amorphous In-Ga-Zn-O (In:Ga:Zn = 1:3:2), Ga atom (bonded to 4 O; 2.98 Å from the defect) at an O vacancy holding two H (charge 0; as two H on metals; the missing O was bonded to 2 In and 1 Ga; nearest metals In at 1.8 Å, Ga at 1.8 Å, In at 2.3 Å, Ga at 3.1 Å and Ga at 3.2 Å) / HSE06 on r2SCAN geometries (remark: such values missed their lab check; a learned potential made the glass) / ⁷¹Ga quadrupole coupling constant (C_Q): 14.7 MHz
Cu5As2 (Ibam, orthorhombic), r2SCAN structure, axes c < a < b / r2SCAN + spin-orbit coupling + Boltzmann transport with a constant mean free path (remark: the same calculation in r2SCAN missed its lab check) / 295 K Hall concentration (unsigned, from the mean Hall coefficient): 5.53 ×10²² cm⁻³ / Hall mobility μ_H at 295 K per nanometer of mean free path: 0.803 cm²/(V s)
vacancy-compensated antipolar Pbca-HfO2 (3.12 cation% Y, 3.12 cation% Gd, 1.56% of O sites vacant), stress-free, one quasi-random Hf30YGdO63 cell / r2SCAN+rVV10 / average Bader charge of Y: 2.25 e / average Bader charge of Hf: 2.73 e / average Bader charge of Gd: 2.18 e / average Bader charge of O: -1.37 e
gaseous Ir(OMe)⁻, doublet, anion of: methoxoiridium / ωB97M-V//ωB97X-D3(BJ) (remark: a ground state's spin is unsure) / electronic energy of the quartet relative to the doublet: 0.03 eV
Cl substituting for Si at the Σ11 (113)[1-10] symmetric tilt grain boundary in fluorite NiSi2, one solute atom per 0.72 nm² / PBEsol (remark: not checked against measurements) / Rice-Wang change in cleavage work per impurity atom (negative when embrittling), impurity at its minimum-energy site on either cleaved surface: -1.81 eV
7 at.% F-doped silica glass (SiOF) modeled as Si36F8O68, reaction Si-O + H2O → Si-OH + H-O of one molecule with one Si-O bond, at one 1.62 Å bond picked for a low transition state, with the attacked Si bonded to 1 F and 3 O, and the leaving O to 2 Si at an angle of 135° to the bond / r2SCAN+rVV10 (remark: this method missed its lab check on reaction energies; the glass is a bond-switching model) / reaction energy relative to the gas-phase molecule and the pristine glass (negative = exothermic): -0.40 eV
gaseous AsHMe⁺, cation of: hydrido(methyl)arsenic / ωB97M-V//ωB97X-D3(BJ) / multiplicity of the electronic ground state: 1
Sn at the symmetric Σ5 (210)[001] tilt GB in Mo (bcc), 1.13 solute atoms per nm² / RPBE (remark: the same calculation in r2SCAN missed its lab check) / impurity segregation energy at its preferred segregation site, relative to its preferred site in bulk molybdenum (negative if bound): -0.88 eV
InGaZnO4 (amorphous, quench rate = 270 K/ps), O atom (neighbours Zn at 1.88 Å (which has 4 O), Zn at 1.96 Å (4 O), Zn at 2.00 Å (3 O), Zn at 2.02 Å (4 O); 3.57 Å from the defect) at an O vacancy holding one H (charge -1; as H on metal; the missing O was bonded to 1 In, 1 Ga and 2 Zn; nearest metals Zn at 1.7 Å, Zn at 1.8 Å, Ga at 1.8 Å, In at 2.6 Å and Zn at 3.3 Å) / HSE06 ΔSCF on r2SCAN geometries (remark: not checked against measurements; a learned potential made the glass; it may ionize in a larger cell; metals trap two of the electrons, and in HSE06 such forms are almost never as stable as charge +1; without the cell's charged background, about 0.2 eV higher per unit of positive charge) / ΔE_B(O 1s) with respect to the pristine-film O average: -0.47 eV
Pca2₁ Hf0.5Zr0.5O2 with La on 12.5% and W on 6.25% of the cation sites, stress-free, one quasi-random Hf13Zr13La4W2O64 cell, single domain, axis 1 the long one and 3 along the polarization as counted from fluorite / r2SCAN+rVV10 (remark: not checked against measurements) / piezoelectric charge constant d33: -4.9 pm/V / piezoelectric charge constant d31: -6.6 pm/V / piezoelectric charge constant d32: 0.9 pm/V / piezoelectric charge constant d15: -3.9 pm/V / piezoelectric charge constant d24: 7.9 pm/V / d33,f of a substrate-clamped film along the c axis: -6.28 pm/V
the gas-phase oxidative addition RhCp + NH3 → RhH(NH2)Cp / transition-state theory with Eckart tunneling on ωB97M-V//ωB97X-D3(BJ) (remark: this method missed its lab check on rates; needs a change of spin, so may be far slower; may be far slower at low pressure) / log10 of the fraction of collisions that react via the triplet pathway at 100 °C in the high-pressure limit: -7.3 / log10 of the fraction of collisions that react via the triplet pathway at 200 °C in the high-pressure limit: -6.5 / log10 of the fraction of collisions that react via the triplet pathway at 300 °C in the high-pressure limit: -5.9 / log10 of the fraction of collisions that react via the triplet pathway at 400 °C in the high-pressure limit: -5.5
bare Ge(100) in the p(2×2) buckled-dimer reconstruction, surface Ge atom (bonded to 2 Ge, and to 2 O of the adsorbate; 0.7 Å below the adsorbate-free surface's top heavy atom; one of 2 alike) beside reacted O2 (split into 2 × O (on Ge)), coverage 0.78 per nm² / r2SCAN on r2SCAN+rVV10 geometries (remark: other products may be lower) / Bader charge on Ge in the ground state: 0.96 e / Bader charge of Ge with the core hole (hole charge included): 0.94 e / peak-to-peak variation of the initial-state germanium 3d5/2 shift among like atoms: 0.10 eV
zincblende boron monoarsenide, ruthenium atom occupying a boron lattice site (Ru_B), charge +1, no free-carrier scattering, 1e20 defects/cm³ / r2SCAN + T-matrix and Boltzmann transport (remark: this method missed its lab check on dopants that give free carriers) / relative lowering of the 300 K lattice thermal conductivity: 90 % / additional thermal resistivity at 300 K: 5.9 m K/kW
gaseous GeH2FCl, name: chlorofluorogermane / binary-encounter-Bethe (BEB) theory on Hartree-Fock orbitals with an ωB97M-V threshold (remark: not checked against measurements) / σ_ion (total, electron impact, 12 eV): 0.0197 Å² / σ_ion (total, electron impact, 15 eV): 0.590 Å² / σ_ion (total, electron impact, 20 eV): 2.19 Å² / σ_ion (total, electron impact, 30 eV): 4.70 Å² / σ_ion (total, electron impact, 50 eV): 6.84 Å² / σ_ion (total, electron impact, 70 eV): 7.36 Å²
wurtzite AlN alloyed with Ca and Hf at 16.7% and 16.7% of the cation sites, respectively, (0001) film at +3% biaxial strain, one quasi-random Al32Ca8Hf8N48 cell / r2SCAN (remark: not checked against measurements) / lattice parameter a: 3.402 Å / c-axis lattice parameter: 4.990 Å
wurtzite GaN (P63mc), interstitial Ti, charge +3, spin 1/2, about Cs symmetry, nucleus: Ga with 4 N at 1.83 to 2.21 Å, 1 Ti at 2.46 Å and 3 Ga at 2.63 to 2.72 Å, 2.46 Å from the atom with the most spin / DD-PBE0 on HSE06 geometries / e²qQ/h for ⁶⁹Ga: -57.8 MHz / net spin within the atom's Voronoi cell: 0.034 electrons